At the r2SCAN level, Fe3Ni2Pt(100) (space group Pmma) (7.3 Å film) shows a work function of 4.77 eV.

According to HSE06, Ag2BaGa2Mg2(10-11) (space group R-3m) (3.9 Å film) has a calculated band gap of 0.00 eV.

According to r²SCAN+rVV10, a sheet of Ni2Se3S (space group C2/m) (1 layer) has an ionization potential of 5.26 eV.

At the MACE-MPA-0 (machine-learned potential) level, ClCsO2Rb (space group Cm) shows a volume of 31.2 Å³ per atom.